Calculated properties

r2SCAN meta-GGA run on LaPd2Sn (P63/mmc) finished: imaginary part of the interband dielectric function at 0.5 eV = 44, imaginary part of the interband dielectric function at 0.75 eV = 21, imaginary part of the interband dielectric function at 1 eV = 13, imaginary part of the interband dielectric function at 1.25 eV = 9.2, imaginary part of the interband dielectric function at 1.5 eV = 7.2, imaginary part of the interband dielectric function at 2 eV = 7.7
r2SCAN meta-GGA run on GeNi2PSr (I4mm, #107) finished: imaginary part of the interband dielectric function at 0.5 eV = 28, imaginary part of the interband dielectric function at 0.75 eV = 22, imaginary part of the interband dielectric function at 1 eV = 14, imaginary part of the interband dielectric function at 1.25 eV = 15, imaginary part of the interband dielectric function at 1.5 eV = 19, imaginary part of the interband dielectric function at 2 eV = 12
r2SCAN meta-GGA run on LiRu2Ga3 (Cmmm) finished: imaginary part of the interband dielectric function at 3 eV = 9.6, imaginary part of the interband dielectric function at 5 eV = 9.9
r2SCAN meta-GGA run on AlBa2Ge2Li (Ibam, #72) finished: imaginary part of the interband dielectric function at 0.5 eV = 6.9, imaginary part of the interband dielectric function at 0.75 eV = 5.6, imaginary part of the interband dielectric function at 1 eV = 6.0, imaginary part of the interband dielectric function at 1.25 eV = 8.0, imaginary part of the interband dielectric function at 1.5 eV = 9.2, imaginary part of the interband dielectric function at 2 eV = 18
r2SCAN meta-GGA run on La2Pd4Pt2Si (I4/mmm, #139) finished: imaginary part of the interband dielectric function at 0.5 eV = 88, imaginary part of the interband dielectric function at 0.75 eV = 45, imaginary part of the interband dielectric function at 1 eV = 33, imaginary part of the interband dielectric function at 1.25 eV = 29, imaginary part of the interband dielectric function at 1.5 eV = 25, imaginary part of the interband dielectric function at 2 eV = 16
r2SCAN meta-GGA run on NiRhY (Imma, #74) finished: imaginary part of the interband dielectric function at 0.5 eV = 59, imaginary part of the interband dielectric function at 0.75 eV = 55, imaginary part of the interband dielectric function at 1 eV = 55, imaginary part of the interband dielectric function at 1.25 eV = 43, imaginary part of the interband dielectric function at 1.5 eV = 27, imaginary part of the interband dielectric function at 2 eV = 23
r2SCAN meta-GGA run on B2Pd3Rh (Pm, #6) finished: imaginary part of the interband dielectric function at 3 eV = 11, imaginary part of the interband dielectric function at 5 eV = 9.6
r2SCAN meta-GGA run on Ag4Sn2Sr3 (C2/m, #12) finished: imaginary part of the interband dielectric function at 3 eV = 5.6, imaginary part of the interband dielectric function at 5 eV = 4.5